tetragonal BaSr₂MgP₂O in I4mm by DFT (PBEsol) => volume 25 Å³ per atom
orthorhombic Al₄CO₄ in Cmc2₁, +0.5% uniaxial strain along [001] by DFT-LDA => mean electron mass 0.40 electron masses